When gaseous VMe (name: methylvanadium) is calculated with ωB97M-V//ωB97X-D3(BJ), the V 4s share of the orbital emptied by vertical ionization is 70 %, the V 3d share of the orbital emptied by vertical ionization is 26 % and the root-mean-square radius of the orbital emptied by vertical ionization is 1.8 Å.